Computed values

## CuGe2Sb3 (space group Cm)
HSE06 results
volume per atom: 27.8 Å³/atom

## ZrTeHCl (space group R3m, rhombohedral)
rVV10 results
hole effective mass (harmonic mean over directions): 0.885 m_e
G_VRH: 22.59 GPa
Young's modulus E in the Hill approximation: 56.80 GPa
c11: 130.6 GPa
c12: 33.65 GPa

## Sc3AgAs2Se2 (space group P-4m2, tetragonal)
HSE06 results
formation energy from the elements: -1.13 eV per atom

## CdZnCsBO3Cl2 (space group R3, rhombohedral)
LDA+U results
average high-frequency dielectric constant: 2.572
n_avg (long-wavelength limit, mean over directions): 1.604
optical anisotropy Δn (ne − no): -0.003

## bismuth oxyselenide (space group I4/mmm, tetragonal), ε_biax = +3% in the (100) plane, all other strains zero
HISS results
calculated VBM–CBM gap: 1.15 eV

## Hf5Ta2 (space group I4/mmm, tetragonal)
r2SCAN+D3(BJ)-ATM results
volume per atom: 21.0 Å³/atom

## VSi (space group P213, cubic)
r2SCAN results
remark: without LO-TO splitting
highest Γ-point phonon frequency: 474 cm-1

## Al2Ru (space group I4/mmm, tetragonal), uniaxially strained by +2.25% along [001], zero transverse strain
PBEsol results
remark: without LO-TO splitting
highest Γ-point phonon frequency: 431 cm-1

## HOF (space group P212121, orthorhombic)
HSE06+D3 results
remark: doubtful: two programs disagree under rVV10
unit-cell edge length a: 4.151 Å
lattice constant c: 6.062 Å

## Cu4Tl2KRbTe4 (space group C2/m, monoclinic)
r2SCAN results
polycrystalline shear wave velocity: 1.736 km/s
Debye temperature (elastic): 187.5 K

## Cu4Ca4Sb3As (space group I4mm, tetragonal)
r2SCAN results
formation energy from the elements: -0.76 eV per atom

## TlCs4I4Cl (space group I4, tetragonal), uniaxially strained by +0.8% along [100]
DD-RSH-CAM results
calculated min. direct gap: 6.177 eV